Simulation summary

With ωB97M-V/SMD//B3LYP-D4, we obtain for the aqueous cleavage of the Ge-Ge bond of Ge(OGeH3)2(GeH3)-GeH3 (a cluster model of germanium under its native oxide) by water (associative reaction in pure water with 3 more waters included explicitly) (remark: this method missed its lab check) an electronic energy of the product complex relative to the separated reactants of -47.2 kJ/mol.
Calculations on the aqueous cleavage of the Si-Si bond of SiF2-Si on an edge of a ten-atom cage cut from silicon and capped with H, as on a (100) face (a cluster model of silicon) by acid hydrolysis with H3O⁺ (plus 3 explicit H2O, etchant conc. 1 M, proceeding associatively) with ωB97M-V/SMD//B3LYP-D4 (remark: this method missed its lab check; probably too high, as the hydronium must stay beside the bond) yield an electronic energy of the product complex relative to the separated reactants of -110.1 kJ/mol.